Computed values

Task: estimate the r²SCAN result for WTeMo2O12 (Imm2, No. 44) (remark: doubtful: it includes the strain energy of another functional's geometry).
Answer: formation energy -1.81 eV per atom

Q: What does GGA-PBEsol give for Nb substituting for W in WMoO6 (P4mm) (1 in 4)?
A: The substitutional energy is 0.17 eV.

Task: estimate the MS2 result for the (11-20) surface of Pb5S4Se (R-3m) (4.2 Å film).
Answer: computed direct gap Eg,dir 1.900 eV

Q: What does DFT-LDA give for thallium gallium telluride(101) (I4/mcm, No. 140) (10.5 Å thick film)?
A: The ionization potential (IP) is 4.86 eV.

Task: estimate the GGA-PBEsol result for HfSn(001) (P213, No. 198) (5.6 Å thick film).
Answer: computed energy band gap 0.00 eV

Task: estimate the GGA-PBEsol result for Al2B4N3P3 (Cm, No. 8).
Answer: mean Al NN distance 1.835 angstrom

Task: estimate the GGA-PBE result for monoclinic Cr3Te4(001) (12.3 Å thick film).
Answer: total magnetic moment per atom 1.43 μ_B/atom

Task: estimate the LAK result for Cd6SeSTe4 (Cm) (remark: doubtful: it includes the strain energy of another functional's geometry).
Answer: mixing enthalpy with respect to Cm Cd3STe2 and Cm Cd3SeTe2 0.133 meV/atom

Task: estimate the GGA-PBE result for Bi substituting for Ge in GeHfO4 (P63mc, No. 186) (1/6 substitution).
Answer: total spin magnetic moment of the cell 1.001 μB and largest single-site spin moment (m_max) 0.202 μB

Q: What does GGA-PBEsol give for Ti2MnCo (P4/mmm)?
A: The wavenumber of the lowest-lying optical phonon at the Brillouin zone centre (negative if imaginary) is 146.6 cm-1.

Task: estimate the DFT-LDA result for face-centered cubic ruthenium.
Answer: density of states within about 0.2 eV of the Fermi energy 1.102 states/eV per atom and mean Fermi speed 6.687 10⁵ m/s

Task: estimate the GGA-PBE result for potassium hydrosulfide(010) (P21/m, No. 11) (9.7 Å thick film) (remark: doubtful: it includes the strain energy of another functional's geometry).
Answer: surface energy per unit area 0.20 J/m^2

Task: estimate the DFT-LDA result for the (110) surface of TiVGe2Si2 (F222) (4.1 Å film).
Answer: workfunction 4.46 eV

Task: estimate the LAK result for a neutral Sn monovacancy (next to 6 Ca and 3 Cd) in CaCdSn (P31m, No. 157) (pure-element reservoirs, 27-atom supercell) (remark: doubtful: it includes the strain energy of another functional's geometry).
Answer: E_form 1.01 eV

Experimentally, SnO2 (rutile, P42/mnm) has a band gap of 3.6 eV (direct, low temperature).
Q: What does HSE06@PBE give for SnO2 (P63mc)?
A: The computed direct gap Eg,dir is 3.380 eV.

Q: What does GGA-PBE give for neutral antisite Zn on the Hg sublattice (site 4 of 4) in ordered Hg0.5Zn0.5S0.5Se0.5 (P3m1, No. 156) (48-site supercell)?
A: The computed occupied-unoccupied gap is 0.000 eV.

Task: estimate the DFT-LDA result for a 2D sheet of Hf3Se5S (P31m, No. 157) (2 layers thick) (remark: doubtful: the k-points may have missed a band edge, or a crossing of bands).
Answer: computed direct gap Eg,dir 1.276 eV

In experiments on bulk CoTi (Pm-3m), the band gap is 0 eV (a metal, no gap).
Q: What does GGA-PBE give for B2 CoTi(110) (Pm-3m, No. 221) (16.9 Å thick film)?
A: The computed energy band gap is 0.00 eV.

Task: estimate the rev-vdW-DF2 result for a neutral Ti monovacancy in ordered Hf0.5Ti0.5Si2 (Amm2, No. 38) (pure-element reservoirs, 30-atom supercell) (remark: doubtful: it includes the strain energy of another functional's geometry).
Answer: E_form 2.77 eV

Task: estimate the GGA-PBE result for a 2D sheet of Ge2PBr.
Answer: electron affinity χ 4.34 eV

Task: estimate the r²SCAN result for the (11-20) surface of LaTiAl4 (P6/mmm) (6.7 Å film).
Answer: computed energy band gap 0.00 eV

Q: What does GGA-PBEsol give for BiPd(10-10) (P63/mmc, No. 194) (11.1 Å thick film)?
A: The surface energy per unit area is 0.80 J/m^2.

Q: What does HSE give for TaNbPN (P1, No. 1)?
A: The computed energy band gap is 0.23 eV.

Q: What does DFT-LDA give for Bi substituting for Si in zincblende Si0.5Ge0.5 (1/16 substitution)?
A: The substitutional energy is 1.35 eV.

Task: estimate the DFT-LDA result for the (110) surface of WMoN (I41md) (4.5 Å film).
Answer: workfunction 4.49 eV

Task: estimate the AM05 result for a (111)-oriented slab of Ni3Fe (thickness ≈ 8 Å, Pt substituted for the outermost Ni) (remark: doubtful).
Answer: spin polarization ratio near the Fermi energy -49.43 %

Q: What does MACE-MPA-0 (machine-learned potential) give for Al3P2As(11-20) (P3m1, No. 156) (3.9 Å thick film)?
A: The surface energy per unit area is 0.69 J/m^2.

Task: estimate the GGA-PBEsol result for Cu substituting for Ni in cesium nickel chloride (P63/mmc, No. 194) (Cu doping level: 16.7%).
Answer: total spin magnetic moment of the cell 10.99 μB and largest single-site spin moment (m_max) 1.426 μB

Task: estimate the GGA-PBE result for In substituting for Ge in a sheet of Al2PbGeI2 (1/4 substitution) (remark: doubtful).
Answer: workfunction 3.97 eV

Task: estimate the PBEsol+D3 result for a neutral native Se interstitial in t-selenium (27-site supercell).
Answer: computed occupied-unoccupied gap 0.000 eV

Task: estimate the r2SCAN+SOC result for neutral H at an interstitial site in TaNbCN (Pmm2, No. 25) (32-site supercell).
Answer: density of states within about 0.4 eV of the Fermi energy 0.448 states/eV per atom

Q: What does r²SCAN give for a neutral B interstitial in RuB2 (Pmmn) (24-atom cell, B-rich)?
A: The E_form is 3.13 eV.